With DFT (PBE), we obtain for HfTiW4 (F-43m) (+3% shear strain between [001] and [110]) a density of states within about 0.2 eV of the Fermi level of 0.429 states/eV per atom, an energy relative to the unstrained cell of 5.196 meV/atom and a shear stress of 3.116 GPa.
With DFT (r2SCAN), we obtain for monoclinic ordered Sn0.375Si0.625 (Pm, monoclinic) a calculated smallest direct gap of 0.524 eV.